| Crystal | Space group | Functional | Result |
|---|---|---|---|
| PuCdAgO$_5$ | #15 | r2SCAN+U | electron occupation of the 5f subshell per plutonium atom 4.8; normalized first moment of the occupied Pu 5f projected density of states about the VBM -2.55 eV; electron occupation of the 2p subshell per oxygen atom 4.6; normalized first moment of the occupied O 2p projected density of states about the VBM -3.00 eV |
| Pu5Pb4 | P63/mcm | DFT-r2SCAN | electron occupation of the 6p subshell per lead atom 2.4; band center ε_6p − E$_F$ of occupied Pb states -1.93 eV |
| SnUIn$_2$Te$_4$ | #10 | r2SCAN+rVV10 | electron occupation of the 5s subshell per indium atom 1.8; band center ε_5s − E$_F$ of occupied In states -3.67 eV; electron occupation of the 5p subshell per indium atom 1.3; electron occupation of the 6d subshell per uranium atom 2.3; electron occupation of the 5f subshell per uranium atom 3.0; band center ε_5f − E$_F$ of occupied U states -0.67 eV |
| LaYPd2 | Amm2 | DFT-r2SCAN | electron occupation of the 5d subshell per lanthanum atom 2.2; band center ε_5d − E$_F$ of occupied La states -2.30 eV; electron occupation of the 4f subshell per lanthanum atom 0.2; band center ε_4f − E$_F$ of occupied La states -2.31 eV; electron occupation of the 4d subshell per yttrium atom 1.8; band center ε_4d − E$_F$ of occupied Y states -2.09 eV |
| Ni6SiAs | P4/mmm | DFT-r2SCAN | electron occupation of the 3d subshell per nickel atom 8.9; band center ε_3d − E$_F$ of occupied Ni states -2.28 eV; electron occupation of the 3p subshell per silicon atom 3.0; band center ε_3p − E$_F$ of occupied Si states -5.33 eV; electron occupation of the 4s subshell per arsenic atom 1.7; band center ε_4s − E$_F$ of occupied As states -12.88 eV |
| SrNpF6 | Fm-3m | r2SCAN+U | electron occupation of the 6d subshell per neptunium atom 1.1; normalized first moment of the occupied Np 6d projected density of states about the VBM -4.18 eV; electron occupation of the 5f subshell per neptunium atom 3.6; normalized first moment of the occupied Np 5f projected density of states about the VBM -0.77 eV; electron occupation of the 2p subshell per fluorine atom 5.5; normalized first moment of the occupied F 2p projected density of states about the VBM -3.52 eV |
| Sr2Ni3AgAs4 | P-4m2 | DFT-r2SCAN | electron occupation of the 4p subshell per arsenic atom 4.1; band center ε_4p − E$_F$ of occupied As states -3.52 eV |
| C$_6$H$_{14}$CuN$_2$O$_6$ | #4 | r2SCAN+rVV10 | electron occupation of the 2p subshell per nitrogen atom 3.8; normalized first moment of the occupied N 2p projected density of states about the VBM -5.26 eV; electron occupation of the 1s subshell per hydrogen atom 0.5; normalized first moment of the occupied H 1s projected density of states about the VBM -6.29 eV; electron occupation of the 3d subshell per copper atom 9.3; normalized first moment of the occupied Cu 3d projected density of states about the VBM -2.22 eV |
| ordered Ba$_{2.5}$Sr$_{0.5}$Zn$_2$ | #123 | DFT-r2SCAN | electron occupation of the 5p subshell per barium atom 6.0; band center ε_5p − E$_F$ of occupied Ba states -14.20 eV; electron occupation of the 3d subshell per zinc atom 10; band center ε_3d − E$_F$ of occupied Zn states -7.18 eV |
| YAcB$_2$O$_6$ | #15 | DFT-r2SCAN | electron occupation of the 4d subshell per yttrium atom 1.1; normalized first moment of the occupied Y 4d projected density of states about the VBM -3.31 eV; electron occupation of the 6d subshell per actinium atom 1.0; normalized first moment of the occupied Ac 6d projected density of states about the VBM -2.97 eV; electron occupation of the 5f subshell per actinium atom 0.4; normalized first moment of the occupied Ac 5f projected density of states about the VBM -2.51 eV |
| AlZn$_6$Mn | #123 | DFT-r2SCAN | electron occupation of the 3d subshell per manganese atom 5.8; band center ε_3d − E$_F$ of occupied Mn states -3.06 eV; electron occupation of the 3d subshell per zinc atom 10; band center ε_3d − E$_F$ of occupied Zn states -7.87 eV; electron occupation of the 3p subshell per aluminum atom 3.4; band center ε_3p − E$_F$ of occupied Al states -4.40 eV |
| HgCu$_2$K$_2$Br$_6$ | #12 | r2SCAN+rVV10 | electron occupation of the 4p subshell per bromine atom 5.6; normalized first moment of the occupied Br 4p projected density of states about the VBM -3.04 eV |